1. EuTiCr3As5 (space group P-6m2): r²SCAN (remark: the magnetic order is undecided) magnetic moment 0.00 Bohr magnetons per atom
2. CoAlS3 (space group Pnma): r²SCAN magnetic moment 0.00 Bohr magnetons per atom
3. Sc3Se3S (space group P-1): r2SCAN+rVV10 magnetic moment 0.00 Bohr magnetons per atom
4. Na2Sr9Ni4O18 (space group P321): r²SCAN magnetic moment 0.00 Bohr magnetons per atom